DFT results

Within RPBE//rev-vdW-DF2, the reaction Ru(CH2CHCH2)2(cod)* → Ru(CH2CHCH2)2* + cod* on Ru(0001) precovered with 7.5 CO per nm² (1.59 nm² cell, cod: 1,5-cyclooctadiene) (remark: only an estimate, as no saddle converged) is found to have a transition-state energy relative to the gas-phase reactant of 4.69 eV.
Within rev-vdW-DF2, the reaction Rh(EtCp)(cod)* → Rh(cyclo[C(CHCH3)CHCHCHCH])(cod)* + H* on Rh(211) precovered with 11.2 H per nm² (1.78 nm² cell, cod: 1,5-cyclooctadiene) (remark: this method missed its lab check on clean surfaces' barriers) is found to have a transition-state energy relative to the gas-phase reactant of -1.65 eV and a change in transition-state energy from the clean surface, with both energies relative to the gas of 1.09 eV.
Within RPBE//rev-vdW-DF2, the reaction (CH3)3CNH2* → (CH3)3CNH* + H* on Mo(110) precovered with 2.7 CH2CHCH2 per nm² (1.12 nm² cell) (remark: the barrier may be too high, as the path starts above the reactants' lowest state; any barrier to entering the layer is left out) is found to have a transition-state energy relative to the gas-phase reactant of 1.31 eV.
Within RPBE//rev-vdW-DF2, the reaction Ir(Me-amd)(CO)2* → Ir(CO)2* + Me-amd* on Ir(111) precovered with 5.0 C2H5 per nm² (1.61 nm² cell, Me-amd: N,N'-dimethylacetamidinate) (remark: the barrier may be far too high, as the path may not begin at the reactant's lowest pose; the saddle has no imaginary mode on a rigid slab; the saddle is mainly another motion than the bond's breaking) is found to have a transition-state energy relative to the gas-phase reactant of 4.26 eV and a change in transition-state energy from the clean surface, with both energies relative to the gas of 4.91 eV.